DFT results

Within r2SCAN meta-GGA, YNbCo2Sb2 (P-4m2) is found to have a magnetic moment of 0.00 μB per atom.

tetragonal MgHg3Te4 (I-42m, tetragonal) was studied in r2SCAN+rVV10, where its magnetic moment equals 0.00 μB per atom.